ordered Mo₀.₅W₀.₅NbS₂Se₂ (space group Pmm2, no. 25)
functional: r²SCAN
remark: doubtful: it includes the strain energy of another functional's geometry
energy of mixing from MoNbS2Se2 and WNbS2Se2 in the P-6m2 structure: -1.487 meV/atom